Within HSE06, triclinic Li$_2$C$_2$O$_4$·10H$_2$O (#2) is found to have a theoretical smallest valence-to-conduction band separation at the same k-point of 5.54 eV.
Within HSEsol, orthorhombic BaSbTe$_3$ (#19) is found to have a theoretical smallest valence-to-conduction band separation at the same k-point of 0.93 eV, a theoretical band gap in the presence of spin-orbit coupling of 0.57 eV, a mass density of 6.16 g/cc and an energy relative to competing phases of -13 meV/atom.
orthorhombic Be$_2$CON$_2$ (#36) was studied in r²SCAN+rVV10, where its theoretical smallest valence-to-conduction band separation at the same k-point equals 4.52 eV.
Within r²SCAN+rVV10, trigonal Ti$_2$(CN$_2$)N$_2$ (#164) is found to have a theoretical smallest valence-to-conduction band separation at the same k-point of 2.18 eV.